compound; symmetry; method; remark; energy relative to the composition-weighted average of Ba2MgF6 and Pb2MgF6 in their I4/mmm forms [meV/atom]
MgPbBaF6; Cmcm; TPSSh; doubtful: it includes the strain energy of another functional's geometry; -18.05